Simulation summary

monoclinic HfO2 in P21/c, C on O's site next to Si on Hf's site, in its lowest form at each charge
functional: hybrid DFT (HSE06)
remark: the supercell may bias an open shell's anisotropy; not checked against measurements
strain derivative of the defect formation energy, dE_f/dε, for biaxial tension in the (001) plane, q = +3, EF at the VBM: -47 meV/%
slope of defect formation energy vs. tensile strain, uniaxial stress along [100], charge +3, Fermi level at the valence band edge: -20 meV/%